| compound | symmetry | case | method | remark | result |
|---|---|---|---|---|---|
| C15 Ir$_2$Tm | - | neutral missing Tm atom, 24-atom cell, Ir-rich | GGA-PBEsol | - | defect formation energy 2.07 eV |
| ordered HgSe$_{0.125}$Te$_{0.875}$ | P$\bar{4}$2m | Bi atom occupying a Te lattice site (site 2 of 4), 1 in 14 | LDA | doubtful: it includes the strain energy of another functional's geometry | substitutional energy 1.01 eV |
| Ga$_2$Mo$_3$B$_2$ | Immm | - | GGA-PBEsol | - | E$_f$ 0.07 eV/atom |
| ZnCaSbH | R$\bar{3}$m | - | GGA-PBEsol | - | directional harmonic mean hole mass ⟨1/m$_h$*⟩⁻¹ 0.158 m_0; G$_{Hill}$ 32.42 GPa; isotropic Young's modulus in the Voigt–Reuss–Hill (VRH) scheme 79.48 GPa; C$_{11}$ 101.1 GPa; C$_{12}$ 30.65 GPa |
| Cu$_4$Ni$_4$Pd (001) | I4/mmm | 5.3 Å film | r²SCAN | - | density of electronic states g(E) within roughly 0.2 eV on either side of the Fermi level 0.880 states/eV per atom; spin polarization ratio near the Fermi energy -62.79 %; largest local spin magnetic moment μ$_{spin}$ 0.790 μ_B |
| RbKCdO2 | I4mm | - | HSE | - | calculated bandgap energy 2.99 eV |
| Fe$_5$Ge (11$\bar{2}$0) | P$\bar{3}$m1 | 4.0 Å film | HSE | - | magnetic moment 2.43 Bohr magnetons per atom |
| Ga$_3$RuY | Pm$\bar{3}$m | In atom occupying a Ga lattice site (10-fold site), 1 in 18 | PET-OMAD-S (machine-learned potential) | - | substitutional energy 0.65 eV |
| Ga$_5$IrSc$_3$ (10$\bar{1}$0) | P$\bar{6}$2m | 11.4 Å film | HISS | - | calculated bandgap energy 0.00 eV |
| Nb$_2$FeS$_6$ | C2/m | two-dimensional crystal, 1 layer | rVV10 | - | cleavage energy 0.43 J/m2 |
| Sr2Pd2In3 | C2/m | Sn substituting for In (4-fold site), 1 in 12 | HSE | - | density of electronic states g(E) within roughly 0.4 eV on either side of the Fermi level 0.414 states/eV per atom |
| SnCuHf | P4/nmm | Mn atom occupying a Hf lattice site, 1 in 8 | r²SCAN | doubtful: it includes the strain energy of another functional's geometry | substitutional energy 1.15 eV |
| BiSn$_2$Ga$_2$ | I4/mmm | neutral missing Bi atom, 25-atom cell, from the pure elements | r²SCAN | - | defect formation energy -0.27 eV |
| layered perovskite RuSr$_2$O$_4$ | I4/mmm | Sc atom occupying a Ru lattice site, 1 in 5 | r²SCAN | doubtful: the cells may be in different spin or electronic states, so their differences needn't come from the stated change | substitutional energy -6.66 eV |
| InCuAg$_4$ | P4/mmm | - | MACE-MPA-0 (machine-learned potential) | - | E$_f$ 0.04 eV/atom |
| Ni$_3$N | P6$_3$22 | Sn atom occupying a Ni lattice site, 1 in 18 | optB88-vdW | - | density of electronic states g(E) within roughly 0.4 eV on either side of the Fermi level 0.591 states/eV per atom |